Crystal & Space group & Case & Method & Remark & Result \\
\hline
In3Al4AsBi6 & R3m & +1.6% strain along the [0001] axis, no transverse cell relaxation & r2SCAN meta-GGA & - & average nearest-neighbour interatomic distance 2.776 Å; shortest Al nearest-neighbour distance 2.775 Å; longest Al–neighbour distance in the first coordination sphere 2.789 Å \\
Mn4Co8SnPb3 & Pm-3m & +1.6% strain along the [001] axis, no transverse cell relaxation & GGA-PBEsol & - & average nearest-neighbour interatomic distance 2.584 Å; shortest Co nearest-neighbour distance 2.564 Å; longest Co–neighbour distance in the first coordination sphere 3.084 Å \\
AgF2H & R-3m & +2% biaxial strain in the (0001) plane, other dimensions held & GGA-PBEsol & - & average nearest-neighbour interatomic distance 1.482 Å; shortest Ag nearest-neighbour distance 2.479 Å; longest Ag–neighbour distance in the first coordination sphere 2.479 Å \\
Ir3Co & I4/mmm & +2% strain along the [001] axis, no transverse cell relaxation & GGA-PBEsol & - & average nearest-neighbour interatomic distance 2.650 Å; shortest Co nearest-neighbour distance 2.650 Å; longest Co–neighbour distance in the first coordination sphere 2.680 Å \\
InGa3Sb3As7 & R3m & lattice parameters set to InGa3Al3As7 values & GGA-PBEsol & - & average nearest-neighbour interatomic distance 2.519 Å; avg. NN distance at the Sb site (4 neighbors) 2.699 Å \\
LiYBr4 & P2/m & +2% strain along the [010] axis, no transverse cell relaxation & HSE06+D3 & - & average nearest-neighbour interatomic distance 2.776 Å; shortest Y nearest-neighbour distance 2.738 Å; longest Y–neighbour distance in the first coordination sphere 2.833 Å \\
TiNbMo6 & P4/mmm & shear strain of +1.5% between the [110] and [001] directions & r2SCAN meta-GGA & - & average nearest-neighbour interatomic distance 2.728 Å; shortest Mo nearest-neighbour distance 2.726 Å; longest Mo–neighbour distance in the first coordination sphere 2.759 Å \\
Ta3W3Mo2 & Immm & +2.4% strain along the [001] axis, no transverse cell relaxation & r2SCAN meta-GGA & - & average nearest-neighbour interatomic distance 2.756 Å; shortest Ta nearest-neighbour distance 2.784 Å; longest Ta–neighbour distance in the first coordination sphere 2.872 Å \\
Zn2In2S5 & R3m & ε_biax = -2.25% in the (11-20) plane, all other strains zero & HSE06+D3 & - & average nearest-neighbour interatomic distance 2.353 Å; shortest S nearest-neighbour distance 2.219 Å; longest S–neighbour distance in the first coordination sphere 2.556 Å \\
InAl3Sb2As2 & R3m & ε_biax = -2.25% in the (0001) plane, all other strains zero & HSE06 hybrid DFT & - & average nearest-neighbour interatomic distance 2.529 Å; shortest Al nearest-neighbour distance 2.446 Å; longest Al–neighbour distance in the first coordination sphere 2.643 Å \\
PtAg5 & C2/m & - & r2SCAN meta-GGA & doubtful: two programs disagree under PBEsol & average nearest-neighbour interatomic distance 2.854 Å; lattice constant a 9.556 Å; cell parameter along the c axis 8.160 Å; avg. NN distance at the Ag site (12 neighbors) 2.881 Å \\
CsRbMnCl4Br2 & I-4m2 & lattice parameters set to CsKMnCl4Br2 values & HSE06 hybrid DFT & - & average nearest-neighbour interatomic distance 2.628 Å; avg. NN distance at the Rb site (12 neighbors) 3.672 Å \\
CdHgSSe & Ima2 & ε_biax = +3% in the (001) plane, all other strains zero & r2SCAN meta-GGA & - & average nearest-neighbour interatomic distance 2.641 Å; shortest Hg nearest-neighbour distance 2.635 Å; longest Hg–neighbour distance in the first coordination sphere 2.716 Å \\
AlIn2Sb3 & Imm2 & +2% strain along the [100] axis, no transverse cell relaxation & r2SCAN meta-GGA & - & average nearest-neighbour interatomic distance 2.922 Å; shortest Al nearest-neighbour distance 2.806 Å; longest Al–neighbour distance in the first coordination sphere 3.727 Å \\
Ti5Co4Ag & P4/mmm & +1.5% strain along the [110] axis, no transverse cell relaxation & GGA-PBEsol & - & average nearest-neighbour interatomic distance 2.562 Å; shortest Ag nearest-neighbour distance 2.880 Å; longest Ag–neighbour distance in the first coordination sphere 2.915 Å \\
ordered Hf0.5Ti0.5O2 & P4/nmm & lattice parameters set to HfZrO4 values & r2SCAN meta-GGA & - & average nearest-neighbour interatomic distance 2.187 Å; avg. NN distance at the Ti site (8 neighbors) 2.175 Å \\
Na2CuSbS4 & Amm2 & ε_biax = +3% in the (001) plane, all other strains zero & r2SCAN meta-GGA & - & average nearest-neighbour interatomic distance 2.474 Å; shortest Cu nearest-neighbour distance 2.333 Å; longest Cu–neighbour distance in the first coordination sphere 2.495 Å \\
CoPt6In & P4/mmm & ε_biax = +1% in the (001) plane, all other strains zero & GGA-PBEsol & not the ground state & average nearest-neighbour interatomic distance 2.731 Å; shortest Pt nearest-neighbour distance 2.711 Å; longest Pt–neighbour distance in the first coordination sphere 2.864 Å \\
cyclododecasulfur (S) & - & ε_biax = +3% in the (001) plane, all other strains zero & r2SCAN+D3(BJ) & - & average nearest-neighbour interatomic distance 2.052 Å; shortest S nearest-neighbour distance 2.051 Å; longest S–neighbour distance in the first coordination sphere 2.054 Å \\
AlB2 & P6/mmm & lattice parameters set to MgB2 values & GGA-PBEsol & - & average nearest-neighbour interatomic distance 2.009 Å; avg. NN distance at the Al site (12 neighbors) 2.490 Å \\
AuAgF6 & P312 & - & r2SCAN meta-GGA & doubtful & average nearest-neighbour interatomic distance 2.000 Å \\
MnPd2Pt9 & P4/mmm & lattice parameters set to MnCo2Pt9 values & r2SCAN meta-GGA & - & average nearest-neighbour interatomic distance 2.732 Å; avg. NN distance at the Pd site (12 neighbors) 2.756 Å \\
Mn3Pt5 & P2/m & ε_biax = +1% in the (001) plane, all other strains zero & GGA-PBEsol & - & average nearest-neighbour interatomic distance 2.687 Å; shortest Mn nearest-neighbour distance 2.661 Å; longest Mn–neighbour distance in the first coordination sphere 2.784 Å \\
KTaO3 & Pm-3m & +2% biaxial strain in the (110) plane, other dimensions held & HSE06 hybrid DFT & - & average nearest-neighbour interatomic distance 2.179 Å; shortest Ta nearest-neighbour distance 2.014 Å; longest Ta–neighbour distance in the first coordination sphere 2.034 Å \\